DFT results

Q: What does DFT-PBEsol give for the Ni-rich antiphase boundary on (1 1 1) with displacement vector 1/2[1 0 0] in fluorite NiSi2 (remark: not checked against measurements)?
A: The APBE at the chemical potential of elemental Si is 1.456 J/m².